Compound  Space group  Functional  Remark  E$_f$ [eV/atom]
tetragonal HfCrAl$_6$  P4/mmm  HSE06 hybrid DFT  doubtful: it includes the strain energy of another functional's geometry  -0.28
trigonal CoRuNiSi$_6$  P3m1  DFT-LDA  doubtful: it includes the strain energy of another functional's geometry  -0.47
tetragonal Cs$_2$LuInI$_6$  P4/mmm  HSE06 hybrid DFT  doubtful: it includes the strain energy of another functional's geometry  -1.39
Ti3Pt4Bi4  I-42m  DFT (PBEsol)  -  -0.50